Calculated properties

Within LDA, In₄AsN₂P (space group No. 8) is found to have an energy of mixing from In4N3P and In4As3P in the Cm structure of 87.47 meV/atom.